Relaxed structures from a DFT study of interstitial O near the interface of Hf0.5Zr0.5O2/SiO2 on Si(001)

They can include metastable forms and reference structures, such as a clean host or a free molecule. Learned potentials proposed many of the starting structures, and made any amorphous part.

A periodic cell (H4Hf17O131Si122Zr16), relaxed in r2SCAN:
290
Lattice="10.8885 0 0 0 10.8885 0 1.0861 -0.355 38.0228" pbc="T T T"
O 2.862 2.743 0.138
O 8.325 8.127 0.197
Si 4.038 3.871 0.285
Si 9.468 9.283 0.262
Si 1.601 1.744 0.414
Si 2.014 7.059 0.381
Si 4.115 9.396 0.408
Si 7.214 6.98 0.499
Si 7.521 1.812 0.567
Si 9.195 3.591 0.596
Si 0.252 8.163 1.537
Si 2.84 0.063 1.603
Si 5.685 2.798 1.646
Si 8.495 0.035 1.712
Si 3.04 5.476 1.724
Si 5.644 8.208 1.738
Si 0.113 2.779 1.848
Si 8.326 5.397 1.792
Si 4.284 1.391 2.966
Si 9.799 6.809 2.992
Si 1.543 9.545 2.99
Si 7.045 9.586 3.041
Si 6.941 4.118 3.15
Si 1.572 4.17 3.068
Si 4.357 6.818 3.126
Si 9.797 1.309 3.189
Si 5.641 0.042 4.375
Si 8.361 2.722 4.43
Si 2.942 2.75 4.369
Si 0.227 5.505 4.434
Si 2.924 8.204 4.378
Si 8.417 8.18 4.361
Si 0.272 -0.038 4.485
Si 5.662 5.48 4.527
Si 1.621 1.384 5.781
Si 6.994 1.38 5.77
Si 4.267 4.093 5.793
Si 9.745 4.107 5.765
Si 7.072 6.85 5.797
Si 1.581 6.861 5.774
Si 9.749 9.512 5.786
Si 4.296 9.558 5.754
Si 8.375 0.017 7.098
Si 0.226 2.743 7.118
Si 5.651 2.741 7.132
Si 2.926 5.487 7.12
Si 5.673 8.205 7.125
Si 2.964 0.03 7.154
Si 8.408 5.464 7.156
Si 0.219 8.175 7.156
Si 4.329 1.388 8.519
Si 9.731 1.376 8.463
Si 1.578 4.129 8.472
Si 7.013 4.096 8.49
Si 4.305 6.824 8.482
Si 9.759 6.823 8.53
Si 1.583 9.541 8.497
Si 7.039 9.568 8.482
Si 11.07 -0.002 9.822
Si 8.362 2.718 9.842
Si 2.966 2.8 9.82
Si 5.66 5.463 9.848
Si 5.703 0.025 9.864
Si 11.124 5.457 9.868
Si 2.963 8.19 9.856
Si 8.38 8.209 9.854
Si 1.582 1.396 11.066
Si 9.713 4.097 11.172
Si 1.601 6.828 11.22
Si 6.995 6.858 11.189
Si 4.365 9.537 11.208
Si 7.039 1.361 11.271
Si 4.323 4.121 11.255
Si 9.717 9.557 11.257
Si 2.98 0.099 12.403
Si 11.084 2.671 12.427
Si 8.374 5.518 12.502
Si 5.68 2.735 12.621
Si 2.985 5.523 12.613
Si 11.12 8.192 12.567
Si 8.338 -0.029 12.694
Si 5.685 8.174 12.652
Si 1.551 4.051 13.72
Si 1.68 9.613 13.745
Si 4.295 1.327 13.93
Si 9.8 1.339 13.915
Si 7.037 4.18 13.896
Si 9.735 6.843 13.917
Si 4.267 6.9 14.097
Si 7.008 9.488 14.161
Si 2.629 2.508 15.076
Si 8.729 3.06 15.058
Si 10.957 5.223 15.052
Si 0.554 0.177 15.165
Si 3.287 8.784 15.235
Si 5.103 10.413 15.243
Si 5.89 5.703 15.315
Si 8.228 7.841 15.465
O 1.574 1.374 15.606
O 9.851 4.124 15.634
O 7.053 6.752 15.78
H 0.836 5.858 16.146
O 7.997 2.372 16.329
O 3.058 3.279 16.439
H 5.374 -0.04 16.643
O 11.184 10.238 16.564
O 5.273 5.14 16.711
O 2.5 8.681 16.703
O 8.897 8.097 16.951
Si 1.263 9.35 17.543
Si 7.857 2.607 17.908
Si 2.543 3.36 17.971
O 1.028 3.991 18.018
O 9.961 5.878 17.965
O 6.413 3.288 18.191
Si 5.329 4.497 18.185
Si 9.77 7.476 18.181
O 11.223 8.189 18.186
O 9.198 3.392 18.43
O 7.74 1.113 18.509
O 2.515 1.896 18.627
Si 10.448 4.453 18.593
O 3.799 4.162 18.655
O 1.891 10.245 18.735
O 5.948 5.522 19.281
Si 1.921 0.745 19.577
O 9.023 7.726 19.626
O 11.268 1.17 19.93
O 6.633 9.961 19.869
Si 7.442 0.479 19.95
O 10.687 4.683 20.168
O 8.886 0.32 20.671
O 6.489 1.529 20.818
Si 6.379 5.226 20.817
O 2.785 0.618 20.931
O 7.848 4.648 21.12
Si 10.247 1.033 21.157
Si 9.251 8.02 21.212
Hf 6.026 8.82 21.344
O 5.299 4.201 21.489
O 6.343 6.716 21.489
O 10.439 8.996 21.494
O 3.299 5.814 21.704
Zr 9.745 4.496 21.839
O 7.227 1.8 22.047
O 10.026 2.448 21.985
O 4.162 8.314 21.965
O 7.906 8.598 22.03
O 9.407 6.644 22.116
O 2.863 3.195 22.212
Si 3.91 4.412 22.247
O 1.573 7.718 22.185
O 10.907 0.283 22.435
Si 3.043 7.229 22.424
O 5.536 10.331 22.619
Hf 3.133 1.103 22.818
Zr 0.692 9.254 23.14
O 11.325 4.838 23.176
Zr 7.608 6.664 23.339
O 2.58 10.02 23.318
Hf 6.566 0.902 23.719
O 4.86 1.972 23.69
O 1.581 1.847 23.769
O 3.842 4.645 23.903
O 6.471 5.06 23.855
O 8.871 4.886 23.968
Hf 10.429 1.561 24.052
O 3.354 7.237 24.096
O 5.897 7.648 24.07
O 8.43 1.958 24.178
Hf 1.856 3.86 24.224
Zr 4.445 9.24 24.174
O 11.483 7.856 24.712
Zr 10.437 6.047 24.782
O 8.724 7.471 24.835
O 10.662 10.639 24.842
Hf 5.049 5.972 25.029
O 6.191 10.141 25.029
Zr 7.519 3.655 25.072
O 3.69 0.353 25.157
O 11.001 3.12 25.324
O 1.403 5.503 25.512
O 6.556 1.694 25.658
Zr 4.522 2.239 25.861
O 2.687 3.048 25.971
O 5.591 4.061 25.964
Hf 2.151 7.337 26.071
O 3.709 8.772 26.085
O 6.711 6.288 26.37
O 3.775 6.063 26.573
O 8.611 9.758 26.609
O 9.793 6.01 26.669
Hf 8.304 7.589 26.847
Hf 10.516 10.444 26.872
Zr 6.792 10.615 26.895
O 1.455 0.799 26.957
O 7.998 3.758 26.98
O 1.261 9.125 26.95
Zr 3.013 10.473 26.983
O 9.93 1.482 27.125
Hf 0.917 2.735 27.221
O 4.71 0.858 27.451
O 6.528 8.754 27.666
Zr 6.488 4.925 27.941
O 1.877 6.868 28.115
O 9.952 7.932 28.125
O 7.296 1.13 28.291
O 10.389 3.934 28.282
O 4.9 3.602 28.437
O 2.24 3.753 28.413
Hf 8.876 2.518 28.477
Zr 3.333 5.47 28.558
O 8.017 6.177 28.612
Hf 9.948 5.871 28.838
O 5.202 6.37 28.941
O 2.763 9.689 28.978
O 10.599 10.341 28.964
Zr 11.704 8.518 29.079
Zr 5.609 1.88 29.29
O 0.896 1.871 29.456
O 7.281 3.478 29.485
Hf 5.776 8.289 29.495
O 5.416 10.432 29.724
O 3.732 1.486 29.987
O 11.064 6.931 30.221
Hf 2.347 2.944 30.303
O 9.245 1.893 30.372
O 2.921 5.079 30.464
O 7.381 8.165 30.492
Hf 3.617 10.342 30.606
Zr 10.878 0.494 30.695
O 9.532 4.689 30.817
O 4.411 8.448 30.994
O 0.894 9.364 31.003
O 5.822 2.535 31.339
Zr 7.906 3.262 31.502
O 1.968 0.865 31.7
O 1.032 3.69 31.729
Si 10.562 4.513 32.039
Si 7.703 8.412 32.054
O 3.471 3.352 32.187
O 7.071 4.976 32.166
Hf 11.156 7.865 32.247
O 9.166 7.863 32.329
O 9.866 0.128 32.411
O 2.387 7.216 32.357
O 7.453 9.969 32.388
Si 4.821 2.603 32.623
Zr 2.501 5.179 32.567
O 7.769 1.717 32.736
O 11.21 5.816 32.727
O 3.221 9.84 32.786
O 6.494 7.619 32.893
Si 8.381 0.259 33.028
O 4.282 1.113 33.009
Si 2.763 0.479 33.087
O 9.747 3.6 33.148
O 4.727 5.955 33.064
Hf 4.054 7.955 33.059
Si 6.374 5.961 33.207
O 5.437 3.337 33.944
O 11.207 8.727 34.031
O 1.936 0.779 34.407
O 2.422 5.219 34.53
O 8.218 0.068 34.648
O 7.191 5.838 34.613
Si 9.977 3.443 34.807
O 3.403 7.636 34.918
O 11.503 2.884 35.144
O 8.782 2.514 35.337
O 9.26 7.476 35.338
O 3.478 2.565 35.418
O 9.642 4.917 35.369
Si 1.953 1.964 35.525
Si 5.104 2.824 35.472
Si 2.435 6.476 35.55
Si 10.754 8.154 35.461
O 6.186 1.596 35.632
Si 8.493 6.066 35.568
Si 7.795 1.257 35.656
O 11.817 6.998 35.849
O 5.434 3.842 36.704
O 10.805 9.252 36.688
O 1.865 1.283 36.994
O 2.875 5.901 37.005
O 7.878 6.001 37.07
O 8.157 0.798 37.152
H 5.849 9.608 37.218
H 10.77 3.657 37.29
O 4.118 7.904 37.96

A periodic cell (H4Hf17O131Si122Zr16), relaxed in r2SCAN:
290
Lattice="10.8885 0 0 0 10.8885 0 1.0861 -0.355 38.0228" pbc="T T T"
O 2.862 2.735 0.142
O 8.328 8.118 0.201
Si 4.039 3.863 0.284
Si 9.47 9.276 0.261
Si 1.6 1.737 0.416
Si 2.016 7.055 0.378
Si 4.117 9.393 0.415
Si 7.214 6.973 0.501
Si 7.521 1.806 0.567
Si 9.196 3.586 0.6
Si 0.255 8.158 1.54
Si 2.841 0.059 1.611
Si 8.497 0.029 1.714
Si 5.686 2.793 1.65
Si 3.042 5.471 1.723
Si 5.647 8.203 1.743
Si 8.326 5.391 1.8
Si 0.114 2.773 1.852
Si 4.286 1.387 2.974
Si 9.802 6.804 2.998
Si 1.545 9.54 2.998
Si 7.049 9.582 3.046
Si 1.575 4.166 3.071
Si 4.358 6.812 3.13
Si 9.798 1.304 3.194
Si 6.942 4.111 3.159
Si 5.645 0.038 4.383
Si 2.945 2.748 4.376
Si 8.365 2.715 4.442
Si 0.232 5.5 4.442
Si 2.928 8.199 4.388
Si 8.421 8.177 4.369
Si 0.274 -0.041 4.494
Si 5.663 5.477 4.536
Si 1.624 1.383 5.79
Si 6.997 1.373 5.785
Si 4.268 4.091 5.803
Si 9.75 4.102 5.777
Si 7.076 6.847 5.807
Si 1.586 6.856 5.786
Si 9.752 9.509 5.797
Si 4.302 9.553 5.765
Si 8.38 0.008 7.117
Si 0.233 2.74 7.135
Si 5.654 2.741 7.142
Si 2.93 5.483 7.138
Si 5.681 8.203 7.141
Si 2.97 0.03 7.163
Si 8.412 5.462 7.167
Si 0.224 8.171 7.167
Si 4.333 1.391 8.53
Si 9.736 1.373 8.481
Si 1.582 4.127 8.497
Si 7.018 4.095 8.502
Si 4.314 6.821 8.497
Si 9.764 6.82 8.544
Si 1.589 9.54 8.504
Si 7.047 9.559 8.51
Si 11.077 -0.008 9.836
Si 2.974 2.797 9.845
Si 5.714 0.037 9.877
Si 8.367 2.72 9.857
Si 5.67 5.459 9.868
Si 11.12 5.456 9.892
Si 2.972 8.194 9.864
Si 8.389 8.192 9.886
Si 1.582 1.392 11.084
Si 9.705 4.097 11.201
Si 1.607 6.836 11.228
Si 7.01 6.831 11.232
Si 4.374 9.549 11.209
Si 7.05 1.371 11.295
Si 4.338 4.119 11.28
Si 9.728 9.551 11.278
Si 2.989 0.1 12.416
Si 11.078 2.667 12.443
Si 2.988 5.53 12.615
Si 8.367 5.479 12.582
Si 5.702 8.195 12.645
Si 11.134 8.19 12.592
Si 8.353 -0.024 12.711
Si 5.701 2.742 12.665
Si 1.549 4.054 13.713
Si 1.692 9.623 13.766
Si 4.304 1.327 13.944
Si 9.808 1.338 13.949
Si 9.759 6.83 13.947
Si 7.041 4.137 14.03
Si 4.278 6.93 14.065
Si 7.026 9.495 14.171
Si 2.648 2.539 15.072
Si 10.967 5.197 15.085
Si 0.587 0.203 15.188
Si 8.751 2.991 15.2
Si 3.304 8.787 15.24
Si 5.882 5.774 15.32
Si 5.118 10.416 15.256
Si 8.268 7.859 15.479
O 1.595 1.413 15.627
O 9.871 4.1 15.696
O 7.087 6.776 15.784
H 0.877 5.82 16.164
O 3.076 3.378 16.397
O 8.18 2.234 16.534
O 11.23 10.271 16.593
H 5.392 -0.038 16.657
O 5.152 5.393 16.724
O 2.518 8.669 16.708
O 8.939 8.117 16.968
Si 1.315 9.38 17.561
Si 7.889 2.752 18.037
Si 2.624 3.402 17.951
O 6.5 3.573 17.985
O 10.062 5.927 17.985
O 1.095 3.981 18.092
Si 5.332 4.681 18.152
Si 9.818 7.518 18.208
O 11.255 8.261 18.243
O 2.751 1.902 18.52
O 9.26 3.486 18.532
O 3.841 4.24 18.647
Si 10.537 4.518 18.656
O 1.998 10.278 18.722
O 7.501 1.5 18.974
O 5.935 5.649 19.299
Si 2.156 0.795 19.52
O 9.039 7.745 19.641
O 0.684 1.368 19.916
O 6.746 10.015 19.9
Si 7.726 0.392 20.086
O 9.325 0.175 20.223
O 10.758 4.795 20.225
Si 6.375 5.266 20.815
O 3.036 0.625 20.857
Si 10.456 1.046 21.008
O 7.827 4.618 21.063
Si 9.224 8.008 21.238
Hf 6.016 8.846 21.34
O 5.273 4.248 21.453
O 6.37 6.734 21.524
O 10.393 8.98 21.587
O 7.559 0.958 21.658
O 3.24 5.81 21.68
O 6.425 1.893 21.803
O 10.002 2.41 21.826
Zr 9.718 4.483 21.82
O 4.162 8.281 21.906
O 7.886 8.618 22.045
O 9.356 6.62 22.112
O 2.865 3.185 22.171
Si 3.882 4.425 22.214
O 1.563 7.733 22.174
O 11.043 0.308 22.327
Si 3.032 7.232 22.401
O 5.463 10.315 22.606
Hf 3.166 1.1 22.777
Zr 0.704 9.264 23.146
O 11.29 4.787 23.168
O 2.601 10.027 23.281
Zr 7.588 6.678 23.374
Hf 6.579 0.93 23.601
O 1.593 1.846 23.731
O 4.809 1.968 23.737
O 6.453 5.055 23.846
Hf 10.434 1.576 23.94
O 3.826 4.651 23.871
O 8.419 2.025 24.028
O 8.853 4.901 23.96
O 3.345 7.243 24.074
O 5.881 7.656 24.094
Hf 1.857 3.846 24.207
Zr 4.43 9.255 24.185
O 11.482 7.857 24.709
O 10.629 -0.211 24.777
Zr 10.43 6.045 24.769
O 8.735 7.489 24.837
Hf 5.029 5.964 25.02
O 6.19 10.191 24.966
Zr 7.508 3.656 25.063
O 3.674 0.308 25.177
O 10.989 3.073 25.288
O 1.391 5.489 25.489
O 6.587 1.707 25.587
Zr 4.528 2.223 25.841
O 2.686 3.034 25.948
O 5.577 4.057 25.964
Hf 2.143 7.328 26.065
O 3.706 8.749 26.099
O 6.71 6.284 26.354
O 3.756 6.043 26.559
O 8.625 9.758 26.579
O 9.789 6.004 26.653
Zr 6.815 -0.251 26.834
Hf 8.301 7.592 26.843
Hf 10.526 10.462 26.835
O 1.457 0.793 26.948
O 1.254 9.125 26.934
O 7.989 3.756 26.973
Zr 3.018 10.461 26.989
O 9.927 1.483 27.123
Hf 0.909 2.727 27.195
O 4.735 0.854 27.432
O 6.529 8.785 27.64
Zr 6.481 4.925 27.935
O 1.864 6.861 28.101
O 9.941 7.918 28.121
O 7.291 1.136 28.257
O 10.387 3.93 28.264
O 4.894 3.613 28.45
O 2.232 3.746 28.393
Hf 8.871 2.519 28.469
Zr 3.328 5.464 28.55
O 8.011 6.172 28.604
Hf 9.944 5.864 28.828
O 5.193 6.386 28.917
O 10.592 10.336 28.93
O 2.757 9.675 28.983
Zr 11.691 8.515 29.064
Zr 5.607 1.87 29.276
O 0.885 1.866 29.447
O 7.276 3.472 29.479
Hf 5.771 8.308 29.471
O 5.412 10.444 29.729
O 3.72 1.482 29.963
O 11.06 6.922 30.211
Hf 2.338 2.939 30.285
O 9.231 1.879 30.362
O 2.907 5.075 30.452
O 7.371 8.171 30.476
Hf 3.612 10.344 30.606
Zr 10.865 0.484 30.675
O 9.529 4.674 30.809
O 4.417 8.452 30.986
O 11.755 9.358 30.988
O 5.819 2.518 31.332
Zr 7.899 3.251 31.495
O 1.96 0.854 31.689
O 1.029 3.68 31.723
Si 10.558 4.502 32.032
Si 7.697 8.406 32.039
O 3.47 3.347 32.171
O 7.068 4.964 32.166
Hf 11.147 7.856 32.236
O 2.383 7.208 32.343
O 9.158 7.852 32.313
O 9.864 0.124 32.401
O 7.451 9.961 32.386
Si 4.815 2.592 32.613
Zr 2.496 5.17 32.559
O 7.767 1.71 32.735
O 11.206 5.807 32.718
O 3.206 9.831 32.779
O 6.491 7.61 32.879
Si 8.381 0.252 33.024
O 4.268 1.104 32.996
Hf 4.049 7.948 33.044
Si 2.749 0.47 33.08
O 9.746 3.591 33.145
O 4.724 5.948 33.057
Si 6.371 5.954 33.201
O 5.429 3.323 33.937
O 11.198 8.716 34.023
O 1.928 0.774 34.403
O 2.42 5.214 34.523
O 8.222 0.062 34.645
O 7.184 5.836 34.611
Si 9.975 3.437 34.804
O 3.4 7.633 34.907
O 11.5 2.879 35.146
O 8.781 2.508 35.337
O 9.256 7.47 35.337
O 3.475 2.553 35.417
O 9.636 4.911 35.365
Si 1.95 1.956 35.525
Si 5.102 2.812 35.467
Si 2.434 6.473 35.541
Si 10.751 8.146 35.455
O 6.186 1.586 35.627
Si 8.488 6.06 35.566
Si 7.796 1.25 35.653
O 11.816 6.991 35.843
O 5.433 3.829 36.701
O 10.804 9.242 36.686
O 1.864 1.276 36.995
O 2.877 5.902 36.999
O 7.877 5.995 37.071
O 8.156 0.795 37.152
H 5.852 9.608 37.227
H 10.769 3.656 37.295
O 4.122 7.901 37.963

A periodic cell (H4Hf17O131Si122Zr16), relaxed in r2SCAN:
290
Lattice="10.8885 0 0 0 10.8885 0 1.0861 -0.355 38.0228" pbc="T T T"
O 2.857 2.743 0.138
O 8.32 8.125 0.196
Si 4.037 3.868 0.287
Si 9.466 9.279 0.263
Si 1.599 1.742 0.416
Si 2.011 7.056 0.383
Si 4.109 9.396 0.412
Si 7.21 6.977 0.5
Si 7.517 1.809 0.568
Si 9.19 3.589 0.598
Si 0.248 8.159 1.541
Si 2.834 0.062 1.609
Si 5.681 2.794 1.649
Si 8.491 0.032 1.714
Si 3.037 5.473 1.725
Si 5.639 8.205 1.738
Si 0.109 2.776 1.849
Si 8.32 5.394 1.796
Si 4.277 1.39 2.971
Si 9.792 6.807 2.997
Si 1.536 9.543 2.995
Si 7.039 9.585 3.043
Si 1.566 4.169 3.07
Si 4.351 6.817 3.128
Si 9.791 1.308 3.191
Si 6.934 4.115 3.155
Si 5.635 0.04 4.38
Si 2.935 2.75 4.374
Si 8.355 2.719 4.436
Si 0.221 5.503 4.439
Si 2.918 8.203 4.383
Si 8.409 8.179 4.366
Si 0.264 -0.039 4.49
Si 5.654 5.479 4.532
Si 1.612 1.385 5.786
Si 6.986 1.378 5.777
Si 4.258 4.094 5.799
Si 9.738 4.106 5.772
Si 1.574 6.861 5.78
Si 7.064 6.85 5.803
Si 9.74 9.513 5.792
Si 4.289 9.557 5.76
Si 8.367 0.014 7.108
Si 0.218 2.743 7.127
Si 5.643 2.743 7.137
Si 2.917 5.487 7.13
Si 5.666 8.205 7.134
Si 2.956 0.031 7.159
Si 8.399 5.464 7.162
Si 0.21 8.175 7.161
Si 4.319 1.392 8.522
Si 9.72 1.378 8.473
Si 1.567 4.13 8.485
Si 7.004 4.098 8.497
Si 4.297 6.824 8.491
Si 9.749 6.824 8.536
Si 1.573 9.543 8.501
Si 7.031 9.565 8.496
Si 11.06 -0.002 9.829
Si 2.959 2.801 9.831
Si 5.696 0.034 9.868
Si 8.352 2.722 9.853
Si 5.651 5.462 9.859
Si 11.107 5.458 9.88
Si 2.952 8.192 9.86
Si 8.37 8.199 9.87
Si 1.569 1.399 11.071
Si 9.695 4.103 11.192
Si 1.588 6.831 11.224
Si 6.989 6.843 11.214
Si 4.356 9.545 11.204
Si 7.027 1.371 11.283
Si 4.317 4.121 11.27
Si 9.706 9.556 11.264
Si 2.971 0.102 12.402
Si 11.074 2.677 12.434
Si 5.675 2.741 12.65
Si 2.971 5.526 12.615
Si 8.35 5.497 12.554
Si 5.677 8.187 12.645
Si 11.107 8.192 12.575
Si 8.326 -0.023 12.698
Si 1.539 4.057 13.73
Si 1.669 9.621 13.74
Si 4.279 1.328 13.937
Si 9.786 1.348 13.916
Si 9.724 6.847 13.935
Si 7.02 4.155 13.984
Si 4.255 6.919 14.076
Si 6.993 9.499 14.162
Si 2.62 2.517 15.087
Si 8.731 3.021 15.14
Si 10.943 5.223 15.067
Si 0.544 0.191 15.153
Si 3.269 8.784 15.227
Si 5.086 10.415 15.25
Si 5.86 5.747 15.326
Si 8.219 7.866 15.473
O 1.559 1.387 15.613
O 9.847 4.121 15.661
O 7.047 6.773 15.783
H 0.836 5.863 16.148
O 8.123 2.267 16.445
O 3.061 3.286 16.447
O 11.166 10.242 16.542
H 5.36 -0.041 16.65
O 5.173 5.291 16.729
O 2.466 8.659 16.685
O 8.873 8.142 16.961
Si 1.252 9.367 17.524
Si 7.878 2.686 17.983
Si 2.544 3.399 17.977
O 6.436 3.426 18.048
O 1.041 4.054 18.016
O 9.976 5.948 17.964
Si 5.311 4.581 18.168
Si 9.749 7.536 18.197
O 11.197 8.255 18.22
O 9.211 3.503 18.464
Si 10.473 4.535 18.602
O 2.49 1.948 18.654
O 3.802 4.195 18.663
O 1.922 10.281 18.675
O 7.697 1.344 18.823
O 5.941 5.56 19.298
Si 1.89 0.757 19.547
O 8.991 7.758 19.642
O 11.222 1.131 19.877
O 6.638 10.032 20.007
Si 7.288 0.645 20.221
O 10.735 4.773 20.175
O 5.843 1.478 20.714
O 8.844 0.294 20.756
Si 6.404 5.226 20.816
O 2.728 0.603 20.914
Si 10.224 1.005 21.127
O 7.862 4.603 21.092
Si 9.232 8.038 21.229
Hf 6.032 8.81 21.372
O 5.324 4.214 21.5
O 6.391 6.706 21.505
O 10.438 8.99 21.512
O 6.978 1.562 21.719
O 3.289 5.799 21.705
Zr 9.768 4.505 21.816
O 10.029 2.45 21.934
O 4.16 8.29 21.968
O 9.391 6.641 22.109
O 7.908 8.603 22.091
O 2.897 3.177 22.198
Si 3.926 4.408 22.238
O 1.569 7.709 22.194
O 10.944 0.292 22.405
Si 3.038 7.214 22.425
O 5.479 10.318 22.644
Hf 3.173 1.091 22.759
Zr 0.7 9.258 23.138
O 11.34 4.822 23.171
O 2.591 10.021 23.318
Zr 7.623 6.666 23.359
Hf 6.577 0.862 23.701
O 1.612 1.828 23.742
O 4.918 1.967 23.678
O 3.856 4.631 23.897
O 6.487 5.047 23.858
Hf 10.448 1.56 23.999
O 8.396 1.936 24.017
O 8.887 4.875 23.967
O 3.354 7.223 24.1
O 5.897 7.642 24.078
Hf 1.873 3.838 24.209
Zr 4.435 9.23 24.175
O 11.495 7.849 24.715
Zr 10.455 6.036 24.781
O 8.747 7.469 24.845
O 10.656 10.651 24.82
Hf 5.057 5.96 25.026
O 6.235 10.152 25
Zr 7.527 3.637 25.052
O 3.729 0.339 25.159
O 11.011 3.092 25.3
O 1.416 5.483 25.51
O 6.596 1.68 25.64
Zr 4.543 2.225 25.848
O 2.706 3.029 25.958
O 5.609 4.046 25.958
Hf 2.161 7.325 26.069
O 3.721 8.762 26.096
O 6.723 6.283 26.366
O 3.787 6.048 26.57
O 8.631 9.751 26.61
O 9.814 6.003 26.669
O 1.471 0.793 26.945
Hf 8.321 7.581 26.85
O 1.273 9.121 26.945
Hf 10.536 10.446 26.857
Zr 6.818 10.614 26.888
O 8.013 3.748 26.959
Zr 3.03 10.467 26.985
O 9.942 1.48 27.117
Hf 0.931 2.728 27.209
O 4.734 0.859 27.444
O 6.538 8.756 27.657
Zr 6.505 4.918 27.932
O 1.891 6.863 28.112
O 9.963 7.921 28.13
O 7.311 1.125 28.284
O 10.405 3.927 28.273
O 4.914 3.603 28.436
O 2.254 3.744 28.401
Hf 8.891 2.515 28.471
Zr 3.349 5.462 28.555
O 8.033 6.165 28.607
Hf 9.966 5.863 28.837
O 5.216 6.367 28.933
O 2.775 9.689 28.976
O 10.612 10.337 28.95
Zr 11.715 8.513 29.074
Zr 5.622 1.876 29.284
O 0.908 1.865 29.446
O 7.296 3.472 29.476
Hf 5.784 8.288 29.488
O 5.429 10.433 29.722
O 3.743 1.484 29.978
O 11.082 6.922 30.218
Hf 2.356 2.939 30.296
O 9.257 1.887 30.364
O 2.928 5.071 30.458
O 7.389 8.16 30.484
Hf 3.631 10.342 30.605
Zr 10.887 0.487 30.686
O 9.545 4.681 30.811
O 4.422 8.446 30.989
O 0.898 9.359 30.997
O 5.833 2.532 31.334
Zr 7.917 3.256 31.497
O 1.979 0.858 31.693
O 1.042 3.682 31.725
Si 10.572 4.506 32.036
Si 7.713 8.404 32.046
O 3.481 3.346 32.181
O 7.082 4.969 32.163
Hf 11.166 7.859 32.244
O 9.176 7.853 32.319
O 9.876 0.122 32.403
O 2.397 7.21 32.351
O 7.465 9.961 32.383
Si 4.831 2.598 32.618
Zr 2.511 5.172 32.565
O 7.779 1.71 32.728
O 11.221 5.809 32.724
O 3.229 9.834 32.783
O 6.504 7.611 32.886
Si 8.392 0.252 33.024
O 4.291 1.106 32.999
Si 2.772 0.474 33.083
O 9.755 3.595 33.144
O 4.736 5.949 33.058
Hf 4.063 7.949 33.055
Si 6.383 5.953 33.203
O 5.443 3.331 33.941
O 11.209 8.721 34.028
O 1.944 0.775 34.402
O 2.432 5.214 34.527
O 8.227 0.064 34.643
O 7.196 5.832 34.61
Si 9.984 3.438 34.805
O 3.411 7.631 34.913
O 11.509 2.88 35.14
O 8.789 2.509 35.332
O 9.265 7.47 35.334
O 3.484 2.557 35.414
O 9.646 4.912 35.366
Si 1.959 1.959 35.523
Si 5.11 2.817 35.47
Si 2.442 6.471 35.547
Si 10.758 8.149 35.458
O 6.193 1.589 35.626
Si 8.498 6.061 35.567
Si 7.802 1.252 35.653
O 11.823 6.992 35.841
O 5.438 3.834 36.704
O 10.808 9.244 36.688
O 1.868 1.278 36.991
O 2.878 5.899 37.004
O 7.881 5.995 37.068
O 8.162 0.795 37.15
H 5.84 9.611 37.222
H 10.763 3.654 37.291
O 4.111 7.905 37.962
